barium metatantalate (space group P3̄1m), (112̄0) facet, 5.3 Å film by DFT (PBEsol) => ionization potential 6.40 eV
strontium zincate (space group Pna2₁), (100) facet, 9.4 Å film by hybrid DFT (HSE06) => ionization potential 4.45 eV